{"compound": "low-density non-crystalline SiO2", "system": "one N2 molecule, at the TS, bottleneck of one cell, ring = 8 Si + 8 O, d(bottleneck center–nearest atom) = 2.76 Å in the unperturbed host, guest–host d_min = 2.84 Å for N···O", "method": "r2SCAN+rVV10", "remark": "the glass is a bond-switching model; one of the path's saddles is unconfirmed, so the barrier may be too low; the top is approximate, as no saddle converged", "Bader charge of the molecule [e]": -0.01, "bond length in the molecule [Å]": 1.112, "largest displacement of an atom of the glass [Å]": 0.12, "strain energy of the glass [eV]": 0.03}
{"compound": "porous organosilicate glass (SiCOH) with a CH3:Si ratio of 2:3 (Si27C18O45H54 model)", "system": "one NH3 molecule, saddle point at a single cell's diffusion bottleneck, whose center is 2.65 Å from the closest atom of the guest-free glass, closest contact d(N–H) = 2.60 Å", "method": "r2SCAN+rVV10", "remark": "the glass is a bond-switching model", "Bader charge of the molecule [e]": 0.01, "longest bond length in the molecule [Å]": 1.019, "largest displacement of an atom of the glass [Å]": 0.08, "strain energy of the glass [eV]": 0.01}